| compound | symmetry | system | functional | remark | formation energy [eV] | observed |
|---|---|---|---|---|---|---|
| TaNbAl6 | C2/m | neutral Al vacancy (next to 8 Al, 2 Nb and 2 Ta), 24-atom cell, from the pure elements | DFT-PBE | doubtful: it includes the strain energy of another functional's geometry | 2.13 | - |
| Pd5TlAs | P4/mmm | neutral Tl-on-Pd antisite (12-fold site), 28-atom cell, from the pure elements | DFT-PBEsol | - | 1.69 | - |
| WTe2 | - | neutral tellurium-on-tungsten antisite (TeW) in a sheet, 36-atom simulation cell, W-rich chemical potentials | DFT-PBE | doubtful: it includes the strain energy of another functional's geometry | 3.64 | - |
| open-framework Si (Si24) | Cmcm | neutral vacancy (VSi) (site 3 of 3), vs. pure elements, 60 atoms/cell | Stillinger-Weber (force field) | - | 2.98 | - |
| AlCuTi2 | P4/mmm | neutral boron in an interstitial position (B_{i}), vs. pure elements, 32 atoms/cell | DFT (r2SCAN) | doubtful: it includes the strain energy of another functional's geometry | 0.67 | - |
| In5NP2As2 | Cm | neutral indium-on-arsenic antisite (InAs) (site 2 of 2), vs. pure elements, 30 atoms/cell | DFT-PBEsol | - | 1.81 | - |
| MgO | Fm-3m | neutral O vacancy, 54-atom cell, Mg-rich | DFT-PBEsol | - | 1.25 | - |
| Ga2ZnTi | P4/mmm | neutral zinc-on-titanium antisite (ZnTi), vs. pure elements, 32 atoms/cell | DFT-PBEsol | doubtful: it includes the strain energy of another functional's geometry | 2.67 | - |
| phenacite-type Ge3N4 | - | neutral vacant nitrogen site (VN) (site 2 of 2), 28-atom simulation cell, N-rich chemical potentials | DFT (LDA) | doubtful: it includes the strain energy of another functional's geometry | 3.10 | - |
| Ir | - | neutral vacancy (VIr), vs. pure elements, 36 atoms/cell | PET-MAD-S 1.6 (machine-learned potential) | - | 1.64 | Ir (Fm-3m): vacancy formation energy = 1.97 eV |
| K2TaNbO6 | P4/mmm | neutral O vacancy (next to 2 Ta), 30-atom cell, from the pure elements | DFT-PBEsol | - | 5.76 | - |
| Ta5AuS | F-43m | neutral S vacancy, 28-atom cell, from the pure elements | DFT-PBE | - | 3.00 | - |
| L12 Au3Pt | - | neutral vacant gold site (VAu), 32-atom simulation cell, Pt-rich chemical potentials | DFT-PBE | doubtful: it includes the strain energy of another functional's geometry | 1.26 | - |
| CdMgS2 | P3m1 | neutral Cd vacancy, 36-atom cell, from the pure elements | PBE+D3(BJ) | doubtful: it includes the strain energy of another functional's geometry | 4.43 | - |
| ordered PtSe1.5Te0.5 | - | neutral vacant tellurium site (VTe) in a sheet, vs. pure elements, 24 atoms/cell | DFT-PBE | - | 1.66 | - |
| Ti2C | Fd-3m | neutral oxygen in an interstitial position (O_{i}), 24-atom simulation cell, C-rich chemical potentials | DFT (LDA) | doubtful: it includes the strain energy of another functional's geometry | -6.66 | - |
| IrPt2Ni5Si8 | Pm | neutral Pt-on-Ni antisite (site 4 of 5), 32-atom cell, from the pure elements | DFT-PBEsol | - | -0.24 | - |
| AlF3 | Pm-3m | neutral vacant fluorine site (VF), 32-atom simulation cell, F-rich chemical potentials | BLYP | doubtful: it includes the strain energy of another functional's geometry | 6.80 | - |
| Sn2HfS4Se2 | P3m1 | neutral vacant selenium site (VSe) (next to 3 Hf), vs. pure elements, 36 atoms/cell | DFT-PBE | doubtful: it includes the strain energy of another functional's geometry | 3.61 | - |
| HfNbCN | R3m | neutral Hf vacancy, 28-atom cell, from the pure elements | rev-vdW-DF2 | doubtful: it includes the strain energy of another functional's geometry | 4.38 | - |
| BiSb3Se4Te2 | - | neutral vacant antimony site (VSb) (site 1 of 3) in a sheet, vs. pure elements, 20 atoms/cell | DFT-PBEsol | - | 2.51 | - |
| GaAl3As4 | Amm2 | neutral Al-on-Ga antisite, 64-atom cell, from the pure elements | DFT (r2SCAN) | - | -0.37 | - |
| NbTaO5 | Pmm2 | neutral niobium-on-tantalum antisite (NbTa), vs. pure elements, 28 atoms/cell | PET-MAD-S 1.6 (machine-learned potential) | - | 0.74 | - |
| Si3C | P3m1 | neutral oxygen in an interstitial position (O_{i}), 36-atom simulation cell, Si-rich chemical potentials | MACE-MPA-0 (machine-learned potential) | - | -3.04 | - |